Task: estimate the rev-vdW-DF2 result for the band of the antisymmetric deformation of CH3 bonded to N (the higher in wavenumber of 2 such; one mode per cell) at the reacting site before the step O-Hf(NEtMe)(OH)2* + H2O → O-Hf(OH)3* + HNEtMe (earlier: Hf(NEtMe)4 binds at O-H and loses NEtMe as HNEtMe, then H2O replaces the grafted group's NEtMe with OH, releasing HNEtMe (twice)) on α-cristobalite SiO2(101) with a single-silanol density of 4.9 nm⁻² (cell covering 1.6 square nanometres) (remark: not checked against measurements).
Answer: infrared intensity (per cell, field normal to the surface) 5.1 km/mol

Q: What does DFT-PBEsol give for the band of the symmetric N-H stretch of weakly hydrogen-bonded NH2 bonded to Hf and Si (the lower in wavenumber of 2 such; one mode per cell) at the reacting site before the step N-HfCl(NH2)2* + NH3 → N-Hf(NH2)3* + HCl (earlier: HfCl4 binds at N-H and loses Cl as HCl, then NH3 replaces the grafted group's Cl with NH2, releasing HCl (twice)) on β-Si3N4(0001) surface terminated with 6.0 NH2 and 6.0 NH per nm² (cell covering 1.5 square nanometres) (remark: not checked against measurements)?
A: The infrared intensity (per cell, field normal to the surface) is 32 km/mol.

Task: estimate the DFT-PBEsol result for the band of the Si-Cl stretch of Cl bonded to Si (one mode per cell) at the reacting site before the step Cl* + H* → HCl(g) (at the two atoms of one dimer (Si-Cl and C-H)) on otherwise pristine 2×1-reconstructed silicon (001) surface (cell covering 2.4 square nanometres) (remark: not checked against measurements).
Answer: infrared intensity (per cell, field normal to the surface) 31 km/mol

Task: estimate the DFT-PBEsol result for the band of the O-H stretch of hydrogen-bonded OH bonded to three Al (one mode per cell) at the reacting site after the step O-SiMe3* + Al2Me6 → O-Al2Me5* + SiMe4 (earlier: SiMe3(NMe2) binds at O-H and loses NMe2 as HNMe2) on hydroxyl-terminated α-Al2O3(0001) (15.3 μ-OH/nm²) (cell covering 1.4 square nanometres) (remark: not checked against measurements; the product may have lower forms; rough, from few k-points).
Answer: infrared intensity (per cell, summed over both in-plane directions) 1400 km/mol